crystal & symmetry & case & theory & elastic strain energy [meV per atom] & uniaxial stress (tension positive) [GPa] \\
\hline
MgCdZn$_2$O$_4$ & Cm, #8 & +1.5% [010] uniaxial strain & PW91 & 0.814 & 1.223 \\